DFT results

In experiments on unstrained KTaO3 (perovskite, cubic, Pm-3m), the band gap is 3.65 eV (77 K, second of two analyses, Faraday effect). We ran PBE0@PBE on cubic potassium metatantalate (+1.6% biaxial strain in the (001) plane) and found that its computed VBM–CBM gap is 4.49 eV.
Experiment gives GeTe (R3m) an optical gap of 0.5 eV. When alpha-germanium(II) telluride is calculated with r²SCAN, the computed VBM–CBM gap is 0.61 eV.
We ran LDA on SrCaVO4 (I4mm) (+6.75% shear strain between [001] and [110]) and found that its computed VBM–CBM gap is 0.00 eV.
Experiment gives unstrained ZnS (2H, P63mc) a band gap of 3.91 eV (2 K, gap at Gamma). When wurtzite ZnS (P63mc) (-1.2% biaxial strain in the (11-20) plane) is calculated with PBEsol, the computed VBM–CBM gap is 1.99 eV.